Calculated properties

## MnO16P4V3 in Pm
r2SCAN+U results
formation enthalpy: -2.5 eV atom⁻¹

## NbVW in Imma
r²SCAN results
formation enthalpy: -0.1 eV atom⁻¹

## EuPdAt4O12 in C2
r²SCAN results
formation enthalpy: -0.8 eV atom⁻¹

## F3H9N3V in P21/c
r2SCAN+U+rVV10 results
formation enthalpy: -1.1 eV atom⁻¹

## As2CNV4 in P-3m1
r²SCAN results
formation enthalpy: -0.7 eV atom⁻¹

## BeAsBr in Cmcm
r2SCAN+rVV10 results
formation enthalpy: -0.7 eV atom⁻¹

## Ba2InGeSe5 in Cmc21
r2SCAN+rVV10 results
formation enthalpy: -1.3 eV atom⁻¹

## Li14O14Pb3Rb2 in Immm
r²SCAN results
formation enthalpy: -1.8 eV atom⁻¹

## Cl6CoRbRh in C2
r2SCAN+U+rVV10 results
formation enthalpy: -1.2 eV atom⁻¹

## Ga6ScZr2 in P6/mmm
r²SCAN results
formation enthalpy: -0.6 eV atom⁻¹

## Ag2Al4Mg3 in C2/m
r²SCAN results
formation enthalpy: 0.0 eV atom⁻¹

## La6MgZn2 in Immm
r²SCAN results
formation enthalpy: -0.1 eV atom⁻¹